We ran PBE on a neutral N vacancy (site 5 of 6) in Ga2AlN3 (P3m1) (36-atom cell) and found that its average outward breathing displacement of the defect's nearest neighbours is -0.076 Å and its maximum atomic displacement in the host lattice is 0.089 Å.